SrCuNiP2 [I-4m2], Ag substituting for Ni, 1 in 5 by MACE-MPA-0 (machine-learned potential) → substitution energy 0.87 eV
Hf$_2$Ge [I4/mcm, tetragonal], $\mathrm{Pd_{Hf}}$, 1 in 16 by r²SCAN+rVV10 → substitution energy 1.63 eV